CCo3Zn3 (space group #227)
functional: DFT (PBEsol)
ρ: 8.76 g/cm^3
E_hull (compound itself excluded from the hull): 125 meV per atom
DOS(EF): 0.42 per eV per atom